Computed values

1. the aqueous cleavage of the Si-H bond of Si(OSiH3)(SiH3)2-H (a cluster model of silicon's native oxide) by acid hydrolysis with H3O⁺, 3 further explicit waters, etchant at 1 mol/L, an alternative to the lowest path found, associative path: r2SCAN-D4/SMD//B3LYP-D4 (remark: this method missed its lab check; a structure keeps a stray imaginary mode; probably too high, as the hydronium must stay beside the bond) Gibbs free energy barrier at 25 °C (largest rise from the reactants or any preceding minimum) 124.5 kJ mol⁻¹
2. HI(ads) → H(ads) + I(ads) on NbSi2(10-12) (Si termination) with 9.8 Si nm⁻² preadsorbed, A = 1.53 nm²: harmonic transition-state theory on r2SCAN+rVV10//rev-vdW-DF2 (remark: the same calculation in rev-vdW-DF2 missed its lab check on clean surfaces' barriers; an adsorbed state may be short-lived; no saddle, as the path falls straight to the products) log10 of the rate constant of the forward reaction in s⁻¹ at 200 °C 13.0, log10 of the rate constant of the forward reaction in s⁻¹ at 300 °C 12.9, log10 of the rate constant of the forward reaction in s⁻¹ at 400 °C 12.7
3. Si(100)-(2×1), with one Cl on each dimer atom, I atom (bonded to Si of the surface) of reacted TiI4 (split into ClI3Ti (with Cl from the slab, with no bond to the surface) and I (on Si)), coverage 0.85 per nm²: PBEsol ΔSCF on r2SCAN+rVV10 geometries (remark: not checked against measurements; other products may be lower) core-level I 3d5/2 binding-energy shift (relative to I bonded to Ti in gaseous titanium tetraiodide) -1.23 eV
4. 3C-SiC (F-43m), P–B complex (P_{Si}–B_{C}), 3C polytype, charge +1, spin 1/2, about Cs symmetry, nucleus: P with 3 C at 1.83 Å and 1 B at 1.86 Å, part of the defect, 1.86 Å from the atom with the most spin: HSE (remark: probably depends on the cell's size) net spin within the atom's Voronoi cell 0.004 electrons, s-orbital spin population in the atom's PAW sphere -0.002 electrons, p-orbital spin population in the atom's PAW sphere -0.008 electrons, d-orbital spin population in the atom's PAW sphere 0.010 electrons
5. Cl loss from SiH3Cl* to give SiH3* and Cl* on the Si-terminated (111) facet of CoSi2 already carrying 5.4 Co adatoms per nm², A = 1.12 nm²: rev-vdW-DF2 (remark: this method missed its lab check on clean surfaces' barriers; the barrier may be too low, as DFT didn't follow the whole path; it binds differently on the clean surface) ETS(covered) − ETS(clean), both relative to the gas phase -2.23 eV
6. alpha-quartz SiO2 (P3221), Hg atom occupying a Si lattice site (Hg_{Si}), charge +1, spin 3/2, about C1 symmetry, nucleus: Si with 4 O at 1.59 to 1.67 Å, 1.67 Å from the atom with the most spin: PBEsol on HSE06 geometries (remark: a lower, rearranged state exists; the ground state is unsure; the isotropic part lacks core polarization) Si-29 contact hyperfine constant 12.8 MHz, ²⁹Si dipolar hyperfine coupling T (A∥ = a_iso + 2T) -0.41 MHz
7. an O vacancy with 2 La in place of 2 Hf beside it near the interface of amorphous HfO2 on amorphous SiO2, 5.5 Å into the amorphous HfO2 from interface 1: HSE (remark: one site in one model; a lower structure may be missing; includes a wider rearrangement of the stack; a hybrid's energy for a metal is a doubtful reference; not checked against measurements) passivation reaction energy (negative if exothermic) exchanging atoms with double hcp La and hcp Hf (Fermi level at mid-gap of amorphous HfO2) 1.04 eV
8. cubic GaP, H–vacancy complex (H_{i}–V_{Ga}), charge -1, spin 1/2, about Cs symmetry, nucleus: P with 3 Ga at 2.35 to 2.36 Å, with the most spin: DD-PBE0 on HSE06 geometries (remark: the isotropic part lacks core polarization) ³¹P isotropic hyperfine interaction a_iso 323 MHz, b(³¹P) (A∥ = a + 2b) 183 MHz
9. zinc-blende SiGe (F-43m), vacancy of Si next to interstitial O, an ordered alloy, net spin 1 μB at charge -1 and 0 μB at charge -2: DD-r2SCAN (remark: the same atoms are lower as another defect) (-/2-) double acceptor level above the valence band 0.87 eV, (-/2-) double acceptor level below the conduction band 0.23 eV
10. an α-In2Se3-type monolayer of Ga2SeTe2 (Te-Ga-Se-Ga-Te from the bottom), in a form that is polar, but stacked as AbBaC, on its own relaxed lattice: LDA (remark: not checked against measurements; the gap closes away from the polar form, so it's sensitive to the k-mesh) energy relative to the polar phase 25.88 meV per 5-atom cell
11. Ge(100)-(2×1) with mixed SH/H termination, one SH and one H on every dimer, all SH on a common side of the row, etch step (*Ge)2(*GeH)Ge(SH) + HF(g) + HF(g) → (*Ge)2(*GeH)GeF + HF(g) + H2S(g) (HF replacing SH, with a second HF as the proton's relay), site Ge, bonds at the start: S 2.26 Å, Ge 2.45 Å, Ge 2.46 Å, Ge 2.50 Å, 1.28 nm² cell: r2SCAN+rVV10 (remark: this method missed its lab check on barriers) activation energy from the adsorbed state 0.92 eV, overall activation barrier including product desorption (maximum energy increase from any state to a subsequent one) 1.16 eV
12. h-BN-like GaN with 25% Cr substitution on the cation sublattice, layers constrained to be planar, zero external stress, random alloy modelled by one Ga36Cr12N48 SQS: LDA (remark: the same calculation in HSE06 missed its lab check; an electronic state is unsure) calculated bandgap (counting any defect levels) 0.00 eV
13. InAlP2 (P-4m2), interstitial W: r²SCAN tungsten Bader net charge at a total defect charge of +4 0.92 e, tungsten Bader net charge at a total defect charge of +3 0.79 e, tungsten Bader net charge at a total defect charge of +2 0.60 e, tungsten Bader net charge at a total defect charge of +1 0.28 e, tungsten Bader net charge at a total defect charge of 0 0.11 e
14. theta-Al2O3, N–F complex (N_{O}–F_{O}), charge +1, spin 1/2, on the O site with 3 Al at a mean 1.83 Å and the O site with 3 Al at a mean 1.79 Å, about C1 symmetry, nucleus: Al with 4 O at 1.86 to 1.99 Å and 1 N at 1.88 Å, 1.88 Å from the atom with the most spin: HSE (remark: the isotropic part lacks core polarization) ²⁷Al isotropic hyperfine coupling constant -33.4 MHz, axial part b of the aluminum-27 hyperfine interaction (A∥ = A_iso + 2b) -0.68 MHz
15. amorphous Ga-Zn oxide (Ga:Zn = 1:5), H atom (neighbours Ga at 1.64 Å (which has 3 O), Zn at 1.72 Å (3 O); nearest O at 2.56 and 2.75 Å) at an O vacancy holding one H (charge +1; as H on metal; the missing O was bonded to 1 Ga and 3 Zn; nearest metals Ga at 1.7 Å, Zn at 2.0 Å, Zn at 2.3 Å, Zn at 2.4 Å and Zn at 3.4 Å): LAK on r2SCAN geometries (remark: such values missed their lab check, which had only other elements; a learned potential made the glass) quadrupolar coupling C_Q(²H) 0.068 MHz, EFG tensor asymmetry 0.47
16. MoSi2 (I4/mmm), Os atom occupying a Mo lattice site (Os_{Mo}): PBEsol on r2SCAN geometries (remark: not checked against measurements; may not be converged with the cell's size) solution energy of Os relative to bulk Os and bulk Mo 0.87 eV
17. NH2/NH-terminated β-Si3N4(0001) (6.0 NH2 nm⁻², 6.0 NH nm⁻²), band of the Si-N stretch of NH2 bonded to Si (mixed with the motion of the slab's own bonds; 3 modes per cell) at the reacting site after the step N-H* + SiMe3(NMe2) → N-SiMe2(NMe2)* + CH4, simulation cell of 1.5 nm²: r2SCAN+rVV10 (remark: not checked against measurements; the product may have lower forms) per-cell infrared absorption intensity for light polarized normal to the surface 52 km/mol
18. m-HfO2, O–W complex (O_{i}–W_{Hf}), charge +1, spin 1/2, about C1 symmetry, nucleus: Hf with 8 O at 2.05 to 2.36 Å, 2.11 Å from the atom with the most spin: r2SCAN on HSE06 geometries (remark: this charge is never the stable one) net spin within the atom's Voronoi cell -0.014 electrons
19. amorphous mixed oxide of indium, gallium and zinc in the atomic proportions 1:4:1, Zn atom (bonded to 3 O and 1 H; to 4 O without the defect; 1.73 Å from the defect) at an O vacancy holding two H (charge 0; as two H on metals; the missing O was bonded to 1 In, 1 Ga and 2 Zn; nearest metals Zn at 1.9 Å, Zn at 2.0 Å, In at 2.2 Å, Ga at 2.3 Å and Ga at 3.6 Å): r²SCAN (remark: such values missed their lab check; a learned potential made the glass; includes a lasting rearrangement of the glass) QCC C_Q for Zn-67 -18.7 MHz, EFG tensor asymmetry 0.74
20. t-phase HfO2 (space group P42/nmc) with 6.25 cation% Y and 6.25 cation% P, zero external stress, random alloy modelled by one Hf28Y2P2O64 SQS: LDA (remark: not checked against measurements; the tetragonal cell is distorted, and is tetragonal only on average) smallest pseudocubic lattice constant 5.015 angstrom, intermediate edge length of the pseudocubic cell 5.050 angstrom, largest pseudocubic lattice parameter 5.114 angstrom
21. non-crystalline GeS2, reaction Ge-S + H2 → Ge-H + H-S of one molecule with one Ge-S bond, attack at the Ge of one GeS4 unit, 2.26 Å bond taken as typical, leaving S shared by 2 Ge with a bridging angle of 82°: rev-vdW-DF2 on r2SCAN+rVV10 geometries (remark: the same calculation in r2SCAN+rVV10 missed its lab check on reaction energies; a learned potential made the glass) reaction energy relative to the gas-phase molecule and the pristine glass (negative = exothermic) 0.39 eV
22. amorphous mixed oxide of indium, gallium and zinc in the atomic proportions 4:2:3, O atom (neighbours In at 2.10 Å (which has 5 O), In at 2.15 Å (5 O), In at 2.21 Å (5 O), In at 2.52 Å (6 O); 2.56 Å from the defect) at an O vacancy (charge 0; the missing O was bonded to 3 In; nearest metals In at 1.5 Å, In at 2.1 Å, In at 2.5 Å, Zn at 2.8 Å and Zn at 3.3 Å), 1 eV smearing, energy calibration from the experimental ZnO peak position: r2SCAN with a full core hole (remark: not checked against measurements; a learned potential made the glass) cross section at the 1st of 4 maxima in the O K-edge NEXAFS spectrum 0.68 Mb, X-ray absorption cross-section σ at the 2nd of 4 O K-edge peaks 0.68 Mb, oxygen K-edge X-ray absorption cross section at peak 3 of 4 0.62 Mb, σ_peak (O K-edge, peak 4 of 4) 0.43 Mb
23. zinc-blende InP (F-43m), H–vacancy complex (H_{i}–V_{In}), charge -1, spin 1/2, about Cs symmetry, nucleus: In with 4 P at 2.53 to 2.59 Å, 6.41 Å from the atom with the most spin, mean of 2 alike: HSE net spin within the atom's Voronoi cell 0.006 electrons, s-orbital spin population in the atom's PAW sphere 0.002 electrons, p-orbital spin population in the atom's PAW sphere 0.005 electrons, d-orbital spin population in the atom's PAW sphere 0.001 electrons
24. initially bare TiN(100), then modified (N replaced by 3 F: 8.4 per nm²), recoil ejection of F from the surface, kick along the outward normal to the F atom, which has 1 F-Ti bond to the surface and is outermost, 0.71 nm² cell at 0 K, one trajectory after a recoil of 7.522 eV: r2SCAN molecular dynamics (remark: the fragment may still share charge with the slab where its flight was stopped) spin moment inside the atomic spheres of the fluorine at 6.35 fs 0.03 μ_B, spin moment inside the atomic spheres of the fluorine at 13.54 fs 0.06 μ_B, spin moment inside the atomic spheres of the fluorine at 20.4 fs 0.14 μ_B, spin moment inside the atomic spheres of the fluorine at 29.74 fs 0.25 μ_B, spin moment inside the atomic spheres of the fluorine at 40.13 fs 0.31 μ_B, spin moment inside the atomic spheres of the fluorine at 51.31 fs 0.37 μ_B